Simulation summary

orthorhombic SrTaO₃ (space group Pnma, no. 62), calculated at 600 K by r2SCAN meta-GGA (remark: metallic, and in good metals electrons carry most of the heat; the lattice part leaves out scattering by electrons, so may be too high) -> κ_L along a 3.0 W m-1 K-1, lattice contribution to the b-axis thermal conductivity 3.1 W m-1 K-1, c-axis lattice thermal conductivity 3.0 W m-1 K-1
rhombohedral ordered Cd₀.₈Zn₀.₂Se (space group R3m, no. 160) by r2SCAN and r2SCAN+rVV10 (remark: signs depend on the cell's orientation) -> electro-optic coefficient r33 -4.62 pm/V, electro-optic coefficient r22 2.86 pm/V, electro-optic coefficient r51 1.87 pm/V, electro-optic coefficient r13 1.69 pm/V
hexagonal TaMn₂ (space group P6₃/mmc, no. 194) by r2SCAN meta-GGA -> one-dimensional rms displacement of Ta atoms at 0 K 0.029 angstrom, one-dimensional rms displacement of Mn atoms at 0 K 0.039 angstrom
monoclinic K₂MoO₄ (space group C2/m, no. 12), p-type conduction by HSE06 with spin–orbit coupling -> 300 K Seebeck coefficient when doped to 1e+18 carriers per cubic centimeter 641 μV K⁻¹, 300 K Seebeck coefficient when doped to 1e+19 carriers per cubic centimeter 443 μV K⁻¹, 300 K Seebeck coefficient when doped to 1e+20 carriers per cubic centimeter 250 μV K⁻¹, 300 K Seebeck coefficient when doped to 1e+21 carriers per cubic centimeter 89 μV K⁻¹
triclinic InVO(PO₄) (space group P1̄, no. 2), calculated at 600 K by r2SCAN+U -> 50% thermal conductivity accumulation frequency 59 cm-1, 90% thermal conductivity accumulation frequency 273 cm-1
Zn3Sn2O7 (space group Cmc21) by r2SCAN meta-GGA -> dominant Raman mode frequency 611 cm-1, percentage share of the strongest Raman line in the spectrum's area 18, scattering efficiency of the most intense Raman band 52 ×10⁻⁹ per cm per sr, Raman scattering efficiency dS/dΩ summed over all modes 290 ×10⁻⁹ per cm per sr, average electronic dielectric constant 4.42
trigonal K₂PdF₆ (space group P3̄m1, no. 164) by r2SCAN meta-GGA -> dν/dP of the highest-wavenumber mode 6.0 cm-1/GPa, −d ln ω_max/d ln V 0.33, minimum mode Grüneisen parameter for frequencies at or above 50 cm-1 0.18, bulk modulus 32 GPa
YZn12 (space group I4/mmm) by r2SCAN meta-GGA -> average phonon frequency of the Y atoms 142 cm-1, average phonon frequency of the Zn atoms 136 cm-1
monoclinic GeTeSe (space group P2₁/m, no. 11) by r2SCAN+rVV10 -> average phonon frequency 118 cm-1, Debye temperature from the first moment of the phonon density of states 227 K, largest phonon band gap 0 cm-1, vibrational energy at 0 K 22.0 meV atom⁻¹, heat capacity per unit mass at constant volume and 298 K 0.259 J/(g K)
AgCu2PS4 (space group I-42m) by r2SCAN with spin–orbit coupling -> n_i at 900 K 9.2e+15 per cm³
orthorhombic GeS₂ (space group Fdd2, no. 43), calculated at 600 K by r2SCAN+rVV10 -> median v_g (heat carriers, highest-κ direction) 1.4 km/s, τ_median of heat carriers along the axis of largest κ 2.7 ps
tetragonal ordered ZnGe₀.₅Si₀.₅As₂ (space group I4̄2m, no. 121), calculated at 300 K by r2SCAN meta-GGA -> median phonon MFP for thermal transport 240 nm, v_median of heat-carrying phonons 2.6 km/s, median τ_ph (heat carriers) 85 ps